Calculated properties

r²SCAN gives the hydrogen-aluminum pair (Hᵢ–Al_La) in hexagonal La₂O₃ in P3̄m1 (net charge +1 e) an atoms-in-molecules (AIM) charge of one oxygen atom 1.5 Å from the defect's center of -1.53 e, an atoms-in-molecules (AIM) charge of one oxygen atom 1.6 Å from the defect's center of -1.53 e, an atoms-in-molecules (AIM) charge of one oxygen atom 2.2 Å from the defect's center of -1.41 e, an atoms-in-molecules (AIM) charge of one oxygen atom 2.7 Å from the defect's center of -1.53 e, an atoms-in-molecules (AIM) charge of one oxygen atom 2.8 Å from the defect's center of -1.49 e and a q_Bader(La) averaged over 2 atoms 3.2 Å from the defect center of 2.10 e.

r2SCAN+rVV10 on r2SCAN geometries predicts that Fe dissolved interstitially in a-SiCN:H with 39% H (mean of per-cell minimum-energy sites) (remark: not checked against measurements; the glass is a bond-switching model; charge or spin leaves the guest in some cells; an electronic state is unsure; inside a band) has a (3+/2+) defect level above the top of the valence band of -1.24 eV.